First-principles data

r2SCAN meta-GGA predicts that Hf-doped anatase TiO₂ (I41/amd) with 3.12% of the Ti sites substituted (9.1×10²⁰ cm⁻³) (periodic array of neutral dopants, at the undoped r2SCAN lattice, site symmetry -42m) (remark: not checked against measurements) has a mean NN distance dNN of Hf of 2.035 angstrom, a minimum nearest-neighbor bond length d_min of Hf of 2.011 angstrom, a length of the longest bond between hafnium and its nearest neighbours of 2.084 angstrom, a Hf displacement from the substitutional site of 0.00 angstrom and a mean undoped-host bond length at the substitution site of 1.951 angstrom.